Relaxed structures from a DFT study of interstitial O near the interface of amorphous Al2O3 on amorphous In3GaZn2O8

They can include metastable forms and reference structures, such as a clean host or a free molecule. Learned potentials proposed many of the starting structures, and made any amorphous part.

A periodic cell (Al104Ga20In60O317Zn40, charge +2), relaxed in HSE06:
541
Lattice="11 11 0 -11 11 0 0 0 26.1985" pbc="T T T"
O -3.458 9.466 0.244
O 0.326 10.05 0.197
O 0.311 21.069 0.222
O 7.538 9.462 0.265
In -2.74 14.516 0.382
In -2.773 3.482 0.457
O -5.473 7.19 0.615
O 5.545 7.182 0.617
In 2.595 3.763 0.671
In 2.585 14.746 0.664
Zn -4.079 11.228 0.774
Zn 6.885 11.202 0.822
Zn -7.411 11.345 0.758
Zn 3.585 11.342 0.77
O -1.73 5.123 1.03
Ga -5.251 5.312 1.047
O -1.761 16.17 1.016
Ga -5.25 16.3 1.041
In 3.481 7.474 1.095
O 1.328 7.708 1.131
In -1.609 9.085 1.067
O -5.002 14.198 1.138
In 3.455 18.463 1.087
O 1.306 18.712 1.132
In -1.621 20.099 1.112
O 6.007 14.164 1.159
O 3.881 5.231 1.425
In 0.116 6.008 1.412
O 3.883 16.212 1.418
In 0.099 17.006 1.407
Zn 0.059 2.427 1.629
Zn 0.076 13.386 1.609
O -7.733 9.678 1.734
O -1.799 13.241 1.686
O -1.806 2.24 1.781
O 3.283 9.674 1.752
Zn -9.667 9.715 1.946
Zn 1.344 9.702 1.943
O -7.7 13.034 1.917
O 3.324 13.023 1.934
O 1.074 3.974 2.287
O 1.061 14.95 2.264
O -1.489 7.467 2.381
O -5.138 11.124 2.412
O -1.539 18.481 2.411
O 5.869 11.109 2.478
O -2.112 10.481 2.578
O -10.137 11.816 2.612
O 0.897 11.769 2.575
O -4.435 5.664 2.745
Zn -2.492 5.702 2.726
O 8.875 10.481 2.663
Zn -2.536 16.719 2.716
In -5.638 13.122 2.761
In 5.373 13.115 2.812
O -4.477 16.667 2.764
O -7.065 7.264 3.133
O 3.959 7.284 3.153
Zn 4.18 5.183 3.425
Zn 4.136 16.162 3.412
In -6.709 9.448 3.544
Ga -0.649 11.072 3.508
Ga 2.382 12.5 3.486
Ga -8.64 12.552 3.487
Zn -2.108 13.705 3.51
Zn -2.073 2.663 3.63
O 0.62 6.502 3.622
O 0.284 9.43 3.644
In 4.315 9.462 3.57
Ga 10.355 11.097 3.553
O 0.587 17.482 3.588
O 0.261 20.431 3.618
O -3.822 12.957 3.929
O -1.51 4.474 4.04
O 7.182 12.935 3.985
O -1.552 15.487 4.002
Ga -0.749 7.735 4.088
In -3.728 10.707 4.117
Ga -0.781 18.71 4.113
O -4.838 8.934 4.169
In 7.316 10.7 4.239
O -6.269 14.486 4.183
O 4.762 14.515 4.22
In 0.692 4.45 4.325
Zn 2.373 7.111 4.305
O 6.167 8.956 4.268
O -7.469 11.344 4.277
O 3.595 11.351 4.325
In 0.664 15.415 4.295
Zn 2.335 18.088 4.271
In -4.544 6.907 4.543
In 6.459 6.919 4.595
O -0.937 12.486 4.593
O -0.952 1.421 4.753
O 2.705 5.273 4.846
O 2.679 16.256 4.816
O 1.788 2.582 4.92
O 1.795 13.551 4.878
O -2.432 7.136 4.956
O -2.437 18.133 5.017
O -8.014 8.693 5.2
O 2.994 8.697 5.257
Zn 1.223 20.474 5.322
Zn 1.233 9.474 5.398
O -2.163 10.195 5.557
In -4.679 13.879 5.593
O -4.092 4.96 5.682
O 8.841 10.145 5.74
In 6.379 13.849 5.663
O -4.136 15.982 5.663
O -0.139 8.102 5.886
O -0.108 19.071 5.87
In -2.002 4.999 6.044
Zn -6.687 11.522 6.027
O -4.671 11.497 5.952
In -2.03 15.962 6.033
Zn 4.429 11.458 6.088
O 6.475 11.521 6.124
In 3.175 14.821 6.136
In 3.145 3.886 6.226
O -5.766 6.969 6.249
O 0.141 4.835 6.335
O 5.213 6.944 6.294
O 0.114 15.812 6.265
Zn 1.18 1.584 6.538
In -1.828 12.065 6.453
Zn 1.193 12.57 6.526
O -6.467 13.395 6.629
O 4.565 13.354 6.615
In 9.195 11.963 6.68
O -2.884 13.937 6.745
O -2.783 2.916 6.795
In -2.109 8.434 6.759
O -9.747 10.638 6.81
O 1.219 10.64 6.888
In -2.085 19.356 6.895
Zn 0.397 17.533 7.02
Zn 0.406 6.589 7.058
In -7.083 8.277 7.072
In 3.943 8.256 7.153
Zn -5.137 5.46 7.26
Zn -5.102 16.463 7.306
O -0.376 12.98 7.506
O -1.645 6.479 7.584
O -6.692 10.344 7.634
O 4.409 10.264 7.647
O -1.642 17.354 7.625
O -0.292 1.816 7.728
O 2.142 13.837 7.722
O 2.151 2.84 7.798
O 1.841 18.708 7.813
O 1.805 7.755 7.892
O -3.82 8.792 7.883
In -4.554 10.796 7.951
O 4.188 15.701 8.009
O 4.189 4.717 8.086
O 7.226 8.753 8.064
In 6.552 10.773 8.144
Ga 0.949 20.394 8.094
Ga 0.97 9.468 8.248
O -2.636 11.562 8.363
O -0.74 19.963 8.642
In 3.991 13.51 8.676
In -6.949 13.561 8.709
O -0.786 9.188 8.839
O 8.452 11.624 8.763
In -3.197 13.766 8.844
In 7.753 13.812 8.846
O -4.162 4.83 8.89
O -5.046 12.692 8.944
O -4.156 15.804 8.916
O 5.947 12.73 8.966
In 0.402 3.092 9.117
In 0.383 14.02 9.076
Zn -2.438 5.747 9.156
O -6.648 8.052 9.153
O 4.396 8 9.275
Zn -2.345 16.586 9.255
O -1.508 4.022 9.64
In -4.489 8.167 9.719
O -9.143 9.688 9.713
O -1.545 14.829 9.703
Zn 2.252 18.482 9.746
Zn 2.279 7.493 9.845
In -7.032 10.12 9.845
O 1.852 9.63 9.87
In 3.99 10.086 9.865
In 4.735 16.246 9.95
In 4.874 5.258 10.021
In 6.613 8.177 9.965
O 3.303 12.036 9.956
In -1.645 11.067 10.104
O -4.951 10.171 10.188
O -7.779 12.174 10.192
O 6.095 10.194 10.27
O -0.082 12.333 10.345
Ga -0.866 19.122 10.29
O -2.524 7.291 10.384
Ga -0.829 8.08 10.386
O 1.763 14.845 10.37
O -2.466 18.186 10.424
O 1.765 3.74 10.502
Zn -9.547 11.373 10.471
O -0.008 1.505 10.743
O 0.507 6.874 10.653
Zn 1.572 11.456 10.674
O -6.318 14.305 10.696
O 4.523 14.326 10.688
O 0.534 18.024 10.685
In 9.137 11.461 10.825
Zn -4.958 12.593 10.933
O -2.979 12.643 10.851
O -5.06 6.574 10.963
Zn 5.842 12.808 10.961
O 7.838 13.145 10.968
O 3.165 17.325 11.002
O 3.214 6.277 11.084
O 6.038 6.505 11.169
O -1.127 9.555 11.539
Ga -7.915 13.775 11.503
O -1.16 20.559 11.502
Ga 2.902 13.92 11.577
In -2.09 3.737 11.664
In 1.341 16.395 11.848
In 1.449 5.322 11.906
In -1.731 13.923 11.857
O -7.252 9.479 11.984
O 3.735 9.551 12.023
Zn -3.339 6.839 12.188
In -6.523 7.407 12.241
Zn -3.08 17.375 12.166
In 4.5 7.502 12.275
O 2.116 12.415 12.301
O -0.136 14.978 12.44
O -9.021 12.245 12.535
O -0.278 3.785 12.554
O -2.999 15.512 12.607
O -3.299 4.955 12.677
O 6.243 8.581 12.681
O -5.651 12.161 12.658
O 5.364 12.268 12.719
Ga 0.181 1.946 12.779
O -4.763 8.403 12.781
Zn -5.453 10.253 12.784
Zn 5.528 10.374 12.76
O 2.822 3.948 12.893
O 2.862 15.237 12.852
O 9.649 11.975 12.993
Ga -1.059 9.09 13.341
O -0.944 12.403 13.323
Ga -1.104 20.021 13.295
O -2.306 18.619 13.505
O -2.278 7.722 13.569
In -8.514 9.245 13.604
Ga 0.875 12.469 13.618
O 0.619 8.418 13.743
In 2.476 9.441 13.66
O -8.506 11.917 13.818
O 0.586 19.434 13.826
O 0.761 5.689 13.869
O 3.41 7.511 13.969
O 0.788 16.724 13.99
O 3.457 18.417 13.997
Ga -5.076 12.98 14.183
Ga 5.917 13.099 14.229
O -5.296 14.825 14.181
Al -0.052 15.218 14.166
Al -3.525 4.343 14.333
O -9.471 11.012 14.342
O 5.652 14.933 14.298
Al -3.464 15.171 14.272
Al -0.043 4.233 14.445
Zn 3.885 4.362 14.357
O 7.724 13.527 14.442
Zn 3.818 15.515 14.399
O 0.56 2.557 14.518
O -3.281 13.371 14.451
In 7.093 8.505 14.579
O 1.386 10.971 14.557
In -3.882 8.49 14.684
O -4.666 10.423 14.673
O 6.371 10.467 14.657
O 0.946 13.903 14.766
O -1.694 4.604 14.942
Al 0.697 7.084 14.9
O -1.551 9.988 14.895
O 9.458 9.953 14.855
Al 0.671 18.091 14.997
In 9.091 12.067 15.098
O -1.565 15.461 15.058
In -1.823 12.1 15.242
O -3.735 16.66 15.342
O -3.779 5.789 15.43
O -7.944 9.345 15.655
O 3.066 9.361 15.719
Al 3.618 7.6 15.815
O 4.039 5.724 15.86
O -0.805 7.251 15.888
Al -7.374 7.603 15.88
O 5.603 7.651 15.919
O -5.75 12.542 15.904
O 5.253 12.584 15.931
O -0.851 18.247 15.906
Al -2.072 5.997 15.995
O -5.416 7.695 16.012
O 4.019 16.773 15.964
Al -2.059 16.936 15.963
O 3.017 3.449 16.136
O 1.914 6.854 16.113
Al 1.116 2.563 16.228
O 1.893 17.876 16.208
O 0.665 4.346 16.293
Al -1.227 8.966 16.339
Al -9.102 10.478 16.323
Al 1.833 10.519 16.267
Al -4.847 11.051 16.295
Al 6.126 11.053 16.276
O 2.996 14.533 16.308
Al -1.263 19.965 16.323
Al 5.749 5.831 16.374
Al 2.336 5.135 16.547
Al -5.277 5.872 16.458
Al 1.229 13.648 16.535
O 8.039 8.506 16.606
O -0.723 2.087 16.656
O -2.921 8.461 16.672
O -0.605 13.07 16.713
Al 2.349 16.193 16.729
O -3.18 11.404 16.795
O 7.804 11.428 16.758
O -9.048 12.142 16.816
O 0.298 9.72 16.94
O 2.059 12.138 16.886
Al -6.472 13.847 16.905
O 0.318 20.712 16.886
Al 4.521 13.862 16.971
O 0.636 15.331 17.049
O -5.282 15.16 17.204
O 5.687 15.198 17.258
O 5.468 9.825 17.364
O -5.512 9.854 17.411
Al -1.225 14.589 17.404
Al -1.461 3.451 17.459
O -2.166 5.098 17.528
Al -4.475 8.283 17.535
Al 6.508 8.262 17.47
O -2.125 16.162 17.548
O 3.815 7.712 17.831
O -2.964 13.892 17.83
O -7.194 7.775 17.878
O 7.894 13.858 17.925
O -4.4 17.396 17.94
O -4.408 6.409 18.023
O -8.405 10.288 18.141
Al -3.756 15.455 18.108
Al -3.821 4.481 18.176
O 2.577 10.247 18.214
O 2.387 5.258 18.325
Al 4.059 9.37 18.314
Al -3.1 12.238 18.346
Al 7.852 12.174 18.35
Al -6.918 9.418 18.366
O -6.842 13.044 18.412
O 4.194 13.025 18.465
O 2.519 16.325 18.474
Al 0.828 9.622 18.672
Al 2.526 12.13 18.715
Al -8.506 12.187 18.676
Al 0.809 20.642 18.652
O 1.373 2.643 18.751
O 1.416 13.586 18.794
Al 2.648 6.914 18.882
Al 2.677 17.981 18.976
O 1.288 7.976 19.123
Al 1.08 15.386 19.101
O -0.847 3.494 19.153
O 6.772 8.537 19.227
O -4.56 11.641 19.16
O 6.419 11.567 19.166
O -0.804 14.514 19.194
O 1.309 19.041 19.169
O -0.87 20.125 19.233
Al 1.138 4.363 19.264
O -4.216 8.561 19.282
O -0.861 9.104 19.273
O 9.306 11.881 19.335
O -1.684 11.898 19.358
Al -0.14 1.858 19.509
O 0.022 5.725 19.464
O -10.201 11.248 19.507
Al -0.125 12.863 19.532
O 0.022 16.784 19.454
O 0.776 11.216 19.552
Al -3.82 6.834 19.74
Al -3.82 17.812 19.675
O -3.535 4.771 19.913
Al -0.355 7.443 19.897
Al -5.959 12.586 19.944
O -3.526 15.775 19.861
Al -1.59 16.071 19.945
Al -0.364 18.466 19.906
Al -1.606 5.048 19.962
O -2.093 6.817 20.001
Al 5.046 12.554 19.983
O -2.105 17.842 20.012
O -6.51 9.405 20.143
O 4.481 9.362 20.116
Al -4.658 10.037 20.304
Al 6.329 9.987 20.283
Al -1.541 10.371 20.257
Al 9.436 10.359 20.25
O -7.686 11.927 20.366
O 3.313 11.898 20.407
O 3.38 6.741 20.485
O 3.409 17.805 20.564
O 5.886 6.41 20.848
O 1.851 4.306 20.949
O -5.096 6.423 20.92
O 1.816 15.33 20.908
O 7.931 10.213 21.049
O 5.881 13.849 20.984
O -5.13 13.878 20.951
O -3.055 10.248 21.06
O 0.431 1.936 21.236
Al 4.774 7.781 21.242
Al -6.209 7.804 21.318
O 0.429 12.913 21.269
Al -4.894 15.67 21.322
O -5.474 11.42 21.373
O 5.527 11.38 21.383
Al 6.091 15.655 21.364
O 2.052 9.823 21.544
O -8.946 9.859 21.532
Al -7.239 10.541 21.466
Al 3.763 10.499 21.468
Al -10.068 11.22 21.454
Al 0.935 11.198 21.455
O -1.192 4.639 21.632
O 0.118 7.431 21.61
O -1.195 15.671 21.625
O 0.114 18.473 21.619
Al 2.93 5.534 21.68
O -0.61 10.415 21.728
O 10.387 10.434 21.707
Al 2.911 16.52 21.66
O 6.112 8.809 21.93
O -4.875 8.848 21.961
Al 1.335 3.093 22.136
Al 1.345 14.112 22.092
O 4.338 4.607 22.231
O 4.323 15.589 22.237
Al -4.527 12.727 22.29
Al 6.48 12.684 22.319
Al 1.655 8.162 22.387
Al 1.664 19.185 22.39
Al 0.061 5.77 22.532
Al 0.07 16.784 22.516
O 3.581 8.218 22.554
O -7.421 8.292 22.592
Al -3.476 9.612 22.65
Al 7.495 9.587 22.64
O -2.867 13.323 22.682
O 8.137 13.31 22.704
O 1.831 6.306 22.81
O -3.85 15.88 22.826
O 1.838 17.333 22.798
O -3.859 4.863 22.86
Al -2.212 4.124 23
O -8.263 13.442 23.031
O 2.725 13.419 23.023
Al -2.206 15.128 22.976
O -7.053 10.943 23.277
O 3.937 10.901 23.286
O 0.604 15.066 23.327
O 0.578 4.051 23.35
Al -0.585 10.007 23.423
O 0.983 11.411 23.426
O -10.014 11.467 23.396
O -2.074 19.916 23.445
Al -0.608 21.01 23.405
O -2.064 8.914 23.459
O 6.975 11.089 23.541
Al -6.88 14.426 23.533
Al 4.11 14.394 23.534
O -4.005 11.111 23.551
O -1.253 5.897 23.748
O -5.443 13.408 23.684
O 5.549 13.376 23.702
O 0.7 8.803 23.85
O -1.227 16.912 23.755
Al -8.385 11.872 23.877
Al 2.614 11.852 23.874
O 0.7 19.846 23.856
O 4.957 6.428 24.116
O -6.037 6.459 24.097
Al -6.907 7.923 24.219
Al 4.103 7.902 24.197
Al -2.486 12.519 24.242
Al -4.489 16.771 24.238
Al -4.497 5.772 24.262
Al -5.622 10.822 24.327
Al 5.372 10.804 24.333
Al 8.539 12.547 24.274
Al -1.806 7.395 24.41
Al -1.801 18.403 24.408
O 9.804 11.328 24.544
O -1.694 3.362 24.621
O -1.204 11.326 24.55
O -1.678 14.369 24.591
O -3.495 7.132 24.843
O -5.662 9.121 24.808
O 5.352 9.096 24.79
O -3.493 18.132 24.826
Al 0.04 3.819 24.993
Al 0.061 14.825 24.962
O 2.785 8.058 25.338
Al 0.499 11.587 25.348
O -7.007 14.394 25.313
O 3.991 14.373 25.317
O 2.765 19.06 25.345
Al 0.491 0.589 25.356
O -8.694 11.593 25.542
O 2.319 11.599 25.548
O -4.428 4.634 25.616
Al 0.983 8.403 25.612
O -3.563 12.795 25.637
Al -5.329 13.59 25.59
Al 5.664 13.561 25.608
O -4.416 15.628 25.586
Al 0.962 19.419 25.62
O 7.441 12.777 25.66
O -0.776 7.766 25.782
Al -4.503 8.228 25.815
Al 6.508 8.219 25.814
O 5.167 11.74 25.834
O -5.84 11.77 25.816
O 0.427 13.303 25.843
O -0.794 18.798 25.789
O 0.401 2.297 25.869
O 1.012 4.909 25.982
O 1.009 15.914 25.977
